Compound	System	Method	Remark	Result
one Ne atom on free-standing monolayer 1H-MoS2 with a vacancy of one Mo and all its six S neighbours	at the physisorption minimum	rev-vdW-DF2 on r2SCAN+rVV10 geometries	-	total magnetic moment 6 Bohr magnetons
bare AlN(10-10)	recoil ejection of Al from the surface, kick 50° from the outward normal at a random open azimuth to the Al atom, which has 3 Al-N bonds to the surface and lies 0.21 Å below the highest atom, 0.93 nm² cell at 0 K	r2SCAN+rVV10 on r2SCAN geometries	not checked against measurements	unrelaxed binding energy of Al (cost of removal as a neutral atom, all atoms fixed) 11.90 eV
baddeleyite-type HfO2	titanium on the hafnium site complexed with fluorine at an interstitial site, charge -2, spin 1/2, about C1 symmetry, nucleus: F with 3 Hf at 2.19 to 2.37 Å and 5 O at 2.28 to 2.52 Å, part of the defect, 3.25 Å from the atom with the most spin	HSE06 hybrid DFT	in a test radical the isotropic part was over 25% off the all-electron value	principal value of A(¹⁹F) with the smallest magnitude -3.67 MHz; intermediate-magnitude principal value of the ¹⁹F hyperfine tensor -4.83 MHz; largest-magnitude principal value of the ¹⁹F hyperfine tensor 5.00 MHz; core-polarization contribution to the isotropic ¹⁹F hyperfine constant -0.97 MHz
α-cristobalite SiO2(101) with 4.9 single silanols per nm²	band of the torsion of OH bonded to Si (one mode per cell) at the reacting site before the step Zn-O-H* + HfCl4 → Zn-O-HfCl3* + HCl (earlier: ZnMe2 binds at O-H and loses Me as CH4, then H2O replaces the grafted group's Me with OH, releasing CH4), 1.6 nm² cell	r2SCAN+rVV10	such values missed their lab check in r2SCAN+rVV10	harmonic vibrational frequency 962 1/cm
transition state of the gas-phase ligand metathesis of SnH2(CH3)2 with SiH4 yielding SnH3(CH3) and SiH3CH3	singlet PES	ωB97X-D3(BJ)	-	incipient Si–C bond distance 2.22 Å; Mayer bond order (MBO) of the Si–C bond being formed 0.57
RuCp2 adsorbed on bare diamond(100), with symmetric dimers (2×1)	molecular adsorption, coverage 0.99 nm⁻²	HSE06-D3//r2SCAN+rVV10	the same calculation in r2SCAN+rVV10 missed its lab check; partly dissociated, with a bond stretched by over 18%; at best metastable, as a reacted form is lower in r2SCAN+rVV10	E_slab+ads − E_slab − E_ads,free -4.41 eV
hydrogen-passivated silicon (111) surface	reaction Cl(g) + H* → HCl(g) (abstraction by a radical) at a surface Si atom, 1.15 nm² surface cell	r2SCAN+rVV10	a state is metallic, and so sensitive to the k-mesh; other bonds change too	outward dipole change Δμ per cell (TS − initial surface) -0.51 e Å; Hirshfeld atomic charge q of the Si reaction center at the transition state 0.07 e; Hirshfeld atomic charge q of the H reaction center at the transition state -0.04 e; Hirshfeld atomic charge q of the Cl reaction center at the transition state -0.19 e
diffusion of subsurface O toward the Ru(10-11) surface	most weakly bound atom of a 10.6 atoms/nm² O adlayer (7 per cell), the rest remaining adsorbed, from its most stable site at a depth of 2.15–4.3 Å to its most stable subsurface site within 2.15 Å of the surface	rev-vdW-DF2 + harmonic transition-state theory	not checked against measurements	decimal logarithm of the rate constant k in reciprocal seconds at 200 °C -2.3; decimal logarithm of the rate constant k in reciprocal seconds at 300 °C 0.4; decimal logarithm of the rate constant k in reciprocal seconds at 400 °C 2.3